Calculated properties

r2SCAN+rVV10 gives a surface Ti atom (bonded to 5 N, and to F and W of the adsorbate; 0.1 Å above the adsorbate-free surface's top heavy atom; one of 2 alike) beside the adsorbed product of the step WF5* → WF4* + F* (earlier: WF6 dissociates at its bond to F) on clean TiN(100) (adsorbed at an areal density of 0.86/nm²) (remark: the product may have lower forms) a minimum Ti–N bond length of 2.12 angstrom, a largest bond length d(Ti–N) of 2.18 angstrom, a Ti(surface)-F(adsorbate) bond distance of 2.12 angstrom and a Ti(surface)-W(adsorbate) bond distance of 2.58 angstrom.